Simulation summary

Task: estimate the LAK ΔSCF on r²SCAN geometries result for an In atom (with a share of the trapped electrons; neighbours O at 2.12, 2.23, 2.28 and 2.43 Å; nearest metal Ga at 2.96 Å; 1.72 Å from the defect) at an O vacancy (charge 0; the missing O was bonded to 2 In and 1 Ga; nearest metals In at 1.7 Å, Ga at 1.9 Å, In at 2.4 Å, In at 3.4 Å and In at 3.4 Å) in amorphous In-Ga oxide (In:Ga = 2:1) (remark: not checked against measurements; a learned potential made the glass; it may ionize in a larger cell).
Answer: In 3d core-level shift (CLS) from the mean In binding energy in the pristine film -0.63 eV